DFT results

1. Hf$_2$InTe$_4$ (P2/m): vdW-DF3-opt2 density of states within about 0.4 eV of the Fermi level 0.454 states/eV per atom
2. Heusler MnCo$_2$Si (Fm-3m), Nb at the Si position (Nb$_{\mathrm{Si}}$), 1 in 8: GGA-PBEsol density of states within about 0.4 eV of the Fermi level 0.433 states/eV per atom, spin polarisation near the Fermi level 43.66 %, net spin moment of the cell 40.97 μB, largest spin moment on one atom 3.026 μB
3. MoMnNi$_{14}$ (P4/mmm), Fe at the Ni position (Fe$_{\mathrm{Ni}}$) (site 1 of 5), 1 in 28: GGA-PBEsol density of states within about 0.4 eV of the Fermi level 1.330 states/eV per atom, spin polarisation near the Fermi level -18.35 %, net spin moment of the cell 17.31 μB, largest spin moment on one atom 3.103 μB
4. CuTi$_2$Te$_4$ (I4$_1$/amd), Ag at the Cu position (Ag$_{\mathrm{Cu}}$), 1 in 4: GGA-PBEsol density of states within about 0.4 eV of the Fermi level 0.693 states/eV per atom, spin polarisation near the Fermi level 20.96 %, net spin moment of the cell 2.327 μB, largest spin moment on one atom 0.315 μB
5. NiCu$_6$Al (P4/mmm): WC density of states within about 0.4 eV of the Fermi level 0.379 states/eV per atom
6. ZrNi$_2$Si$_2$ (I4/mmm): BLYP density of states within about 0.4 eV of the Fermi level 0.606 states/eV per atom
7. Cr$_2$As (P4/nmm), Mn at the Cr position (Mn$_{\mathrm{Cr}}$) (9-fold site), 1 in 16: HSE (remark: doubtful: the run may have ended in a false, metastable or unconverged electronic or spin state) density of states within about 0.4 eV of the Fermi level 0.404 states/eV per atom, spin polarisation near the Fermi level 52.09 %, net spin moment of the cell 68.28 μB, largest spin moment on one atom 4.443 μB
8. Ti5Cu3Al2 (P3m1): r²SCAN density of states within about 0.4 eV of the Fermi level 0.765 states/eV per atom
9. NbWMo$_2$ (P4/mmm): GGA-PBEsol density of states within about 0.4 eV of the Fermi level 0.500 states/eV per atom
10. NbW$_6$Mo$_5$ (Immm): AM05 density of states within about 0.4 eV of the Fermi level 0.492 states/eV per atom
11. Nb$_3$Mo$_9$Al$_4$ (P-4m2): LAK density of states within about 0.4 eV of the Fermi level 0.472 states/eV per atom
12. NbMoS$_2$Se$_2$ (Imm2): LDA density of states within about 0.4 eV of the Fermi level 0.383 states/eV per atom
13. CaYNi2As2 (P-3m1), neutral As vacancy, 24-atom cell: WC density of states within about 0.4 eV of the Fermi level 0.615 states/eV per atom
14. Ag$_3$SnSe$_3$ (R-3), neutral Se-on-Sn antisite (Se$_{\mathrm{Sn}}$), 28-atom cell: r²SCAN+rVV10 density of states within about 0.4 eV of the Fermi level 0.247 states/eV per atom
15. RuPtNi2Al4 (P4/mmm), neutral Ni vacancy (site 1 of 2), 32-atom cell: AM05 density of states within about 0.4 eV of the Fermi level 0.377 states/eV per atom
16. Zr3AlC2 MAX phase (P63/mmc), Pd substituting for Al, 1 in 6: GGA-PBEsol density of states within about 0.4 eV of the Fermi level 0.348 states/eV per atom